{"compound": "FeVO4·H2O", "space_group": "P-1", "method": "r2SCAN+U shifted to the HSE06 gap", "photon energy at which the direct absorption coefficient reaches 1 μm⁻¹ [eV]": 3.76, "computed optical absorption onset relative to E_g [eV]": 0.09, "photon energy at which the direct absorption coefficient reaches 10 μm⁻¹ [eV]": 3.91, "α_dir(589 nm) [per μm]": 0.00, "maximum theoretical PV efficiency for a 0.5-micrometer-thick absorber (direct absorption only) [%]": 0.3}
{"compound": "CeK2RbI6", "space_group": "R3", "method": "r2SCAN+U shifted to the HSE06 gap", "photon energy at which the direct absorption coefficient reaches 1 μm⁻¹ [eV]": 5.12, "computed optical absorption onset relative to E_g [eV]": 0.68, "photon energy at which the direct absorption coefficient reaches 10 μm⁻¹ [eV]": 5.91, "α_dir(589 nm) [per μm]": 0.00, "maximum theoretical PV efficiency for a 0.5-micrometer-thick absorber (direct absorption only) [%]": 0.0}
{"compound": "La3Ti2TaO11", "space_group": "Pmc21", "method": "r2SCAN shifted to the HSE06 gap", "photon energy at which the direct absorption coefficient reaches 1 μm⁻¹ [eV]": 4.61, "computed optical absorption onset relative to E_g [eV]": 0.20, "photon energy at which the direct absorption coefficient reaches 10 μm⁻¹ [eV]": 5.15, "α_dir(589 nm) [per μm]": 0.00, "maximum theoretical PV efficiency for a 0.5-micrometer-thick absorber (direct absorption only) [%]": 0.0}
{"compound": "CaAl2Si2O8", "space_group": "P-3c1", "method": "r2SCAN shifted to the HSE06 gap", "photon energy at which the direct absorption coefficient reaches 1 μm⁻¹ [eV]": 7.44, "computed optical absorption onset relative to E_g [eV]": 0.80, "photon energy at which the direct absorption coefficient reaches 10 μm⁻¹ [eV]": 8.34, "α_dir(589 nm) [per μm]": 0.00, "maximum theoretical PV efficiency for a 0.5-micrometer-thick absorber (direct absorption only) [%]": 0.0}
{"compound": "NH4LiPO3F", "space_group": "P21/c", "method": "r2SCAN+rVV10 shifted to the HSE06 gap", "photon energy at which the direct absorption coefficient reaches 1 μm⁻¹ [eV]": 8.16, "computed optical absorption onset relative to E_g [eV]": 0.76, "photon energy at which the direct absorption coefficient reaches 10 μm⁻¹ [eV]": 9.12, "α_dir(589 nm) [per μm]": 0.00, "maximum theoretical PV efficiency for a 0.5-micrometer-thick absorber (direct absorption only) [%]": 0.0}
{"compound": "CdTl3Na3Cl8", "space_group": "R-3m", "method": "r2SCAN+rVV10 shifted to the HSE06 gap", "photon energy at which the direct absorption coefficient reaches 1 μm⁻¹ [eV]": 4.68, "computed optical absorption onset relative to E_g [eV]": 0.85, "photon energy at which the direct absorption coefficient reaches 10 μm⁻¹ [eV]": 4.81, "α_dir(589 nm) [per μm]": 0.00, "maximum theoretical PV efficiency for a 0.5-micrometer-thick absorber (direct absorption only) [%]": 0.0}
{"compound": "IrScCl6", "space_group": "C2", "method": "r2SCAN+rVV10 shifted to the HSE06 gap", "photon energy at which the direct absorption coefficient reaches 1 μm⁻¹ [eV]": 3.75, "computed optical absorption onset relative to E_g [eV]": 0.14, "photon energy at which the direct absorption coefficient reaches 10 μm⁻¹ [eV]": 3.88, "α_dir(589 nm) [per μm]": 0.00, "maximum theoretical PV efficiency for a 0.5-micrometer-thick absorber (direct absorption only) [%]": 0.4}
{"compound": "CoKCl3", "space_group": "P63/mmc", "method": "r2SCAN+U shifted to the HSE06 gap", "photon energy at which the direct absorption coefficient reaches 1 μm⁻¹ [eV]": 4.42, "computed optical absorption onset relative to E_g [eV]": 0.12, "photon energy at which the direct absorption coefficient reaches 10 μm⁻¹ [eV]": 5.28, "α_dir(589 nm) [per μm]": 0.00, "maximum theoretical PV efficiency for a 0.5-micrometer-thick absorber (direct absorption only) [%]": 0.0}